{"compound": "wurtzite GaN", "space_group": "P63mc", "system": "B on Ga's site next to interstitial N, charge +3, Cs symmetry", "method": "HSE06 at r2SCAN's lattice", "⟨d(N–N)⟩ over 2 N neighbors of the defect N [Å]": 1.305, "interatomic distance d_B–N from the defect B, averaged over 3 adjacent N atoms [Å]": 1.462}